Compound	Symmetry	Functional	Result
Cs₂AcNpSe₄	P2/m	r²SCAN+rVV10	number of 5f electrons per neptunium atom in filled states 4.2; Np 5f-band center vs. VBM (occupied states) -0.69 eV; number of 4p electrons per selenium atom in filled states 4.8; Se 4p-band center vs. VBM (occupied states) -2.57 eV
InSiO3	P-31m	r2SCAN meta-GGA	number of 2p electrons per oxygen atom in filled states 5.0; O 2p-band center vs. VBM (occupied states) -3.21 eV
C₅H₉N₂O₈Sm	C222₁	r²SCAN+rVV10	number of 2p electrons per nitrogen atom in filled states 4.1; N 2p-band center vs. VBM (occupied states) -5.23 eV; number of 1s electrons per hydrogen atom in filled states 0.7; H 1s-band center vs. VBM (occupied states) -5.88 eV; number of 5d electrons per samarium atom in filled states 1.2; Sm 5d-band center vs. VBM (occupied states) -3.75 eV
Dy2Fe17C3	R-3m	r2SCAN meta-GGA	number of 5d electrons per dysprosium atom in filled states 2.3; Dy 5d-band center vs. E_F (occupied states) -2.83 eV; number of 3d electrons per iron atom in filled states 6.7; Fe 3d-band center vs. E_F (occupied states) -2.63 eV; number of 2p electrons per carbon atom in filled states 3.5; C 2p-band center vs. E_F (occupied states) -4.52 eV
C₁₄H₃₂MgN₁₀O₁₆	P-1	r²SCAN+rVV10	number of 2p electrons per carbon atom in filled states 2.3; C 2p-band center vs. VBM (occupied states) -6.35 eV; number of 2p electrons per oxygen atom in filled states 4.9; O 2p-band center vs. VBM (occupied states) -4.07 eV; number of 2p electrons per nitrogen atom in filled states 3.4; N 2p-band center vs. VBM (occupied states) -5.32 eV
FeNi₁₂As₃	P4/mmm	r2SCAN meta-GGA	number of 4p electrons per arsenic atom in filled states 3.8; As 4p-band center vs. E_F (occupied states) -5.78 eV
ScFe₂In	Pmma	r2SCAN meta-GGA	number of 3d electrons per scandium atom in filled states 1.9; Sc 3d-band center vs. E_F (occupied states) -1.89 eV; number of 3d electrons per iron atom in filled states 6.8; Fe 3d-band center vs. E_F (occupied states) -2.48 eV; number of 5s electrons per indium atom in filled states 1.2; In 5s-band center vs. E_F (occupied states) -6.24 eV
CuZnW₂O₈	P1	r²SCAN+U	number of 2p electrons per oxygen atom in filled states 4.9; O 2p-band center vs. VBM (occupied states) -2.86 eV
Rb₂U₂HfSe₆	C2/m	r²SCAN+rVV10	number of 4p electrons per rubidium atom in filled states 6.0; Rb 4p-band center vs. VBM (occupied states) -12.25 eV; number of 6d electrons per uranium atom in filled states 2.1; number of 5f electrons per uranium atom in filled states 3.1; U 5f-band center vs. VBM (occupied states) -0.38 eV; number of 5d electrons per hafnium atom in filled states 2.6
CH₃CeO₇S	P4₃	r²SCAN+U	number of 2p electrons per carbon atom in filled states 1.9; C 2p-band center vs. VBM (occupied states) -7.90 eV; number of 3p electrons per sulfur atom in filled states 1.2; S 3p-band center vs. VBM (occupied states) -8.12 eV; number of 2p electrons per oxygen atom in filled states 4.8; O 2p-band center vs. VBM (occupied states) -4.99 eV
Sc₄ZrGa₅	P4/mmm	r2SCAN meta-GGA	number of 4p electrons per gallium atom in filled states 2.4; Ga 4p-band center vs. E_F (occupied states) -2.66 eV
CrPd₉Bi₂	P4/mmm	r2SCAN meta-GGA	number of 6p electrons per bismuth atom in filled states 2.9; Bi 6p-band center vs. E_F (occupied states) -4.60 eV